harmonic transition-state theory on optB88-vdW//rev-vdW-DF2 run on SiH3N(CH3)2* dissociation to N(CH3)2* and SiH3* on the Si-terminated NbSi2(10-12) surface at a precoverage of 9.1 Cl nm⁻², 1.53 nm² surface supercell (remark: the same calculation in rev-vdW-DF2 missed its lab check on clean surfaces' barriers; the layer has a lower arrangement that the search missed; the surface itself rearranges; the layer rearranges into a higher form than its reference, and a lower one may exist; the search may have missed a lower arrangement of the layer; may include a further rebuilding of the surface; may be too fast, as any rise to the separated fragments isn't counted) finished: log10(sr) at 300 °C, with sr the reactive sticking coefficient without blocking by the layer = -14.2
harmonic transition-state theory on RPBE//rev-vdW-DF2 run on the reaction CH3CH(CH3)OH* → CH3CH(CH2)OH* + H* on Ru(0001) precovered with 2.0 CH2CHCHCH2 per nm², 1.02 nm² cell (remark: any barrier to entering the layer is left out; may be too fast, as any rise to the separated fragments isn't counted) finished: log10(sr) at 300 °C, with sr the reactive sticking coefficient without blocking by the layer = -15.2
harmonic transition-state theory on RPBE//rev-vdW-DF2 run on the reaction CH3CH2I* → C2H5* + I* on Mo(110) precovered with 8.9 Cl per nm², 1.12 nm² cell (remark: the barrier may be too high, as the path starts above the reactants' lowest state; the saddle is mainly another motion than the bond's breaking) finished: log10(sr) at 300 °C, with sr the reactive sticking coefficient without blocking by the layer = -29.5
harmonic transition-state theory on RPBE//rev-vdW-DF2 run on the reaction Si3H8* → SiH3SiH2SiH2* + H* on Co/Si-terminated CoSi(100) precovered with 3.2 Me-amd per nm², 1.56 nm² cell, Me-amd: N,N'-dimethylacetamidinate (remark: the layer has a lower arrangement that the search missed) finished: log10(sr) at 300 °C, with sr the reactive sticking coefficient without blocking by the layer = -18.9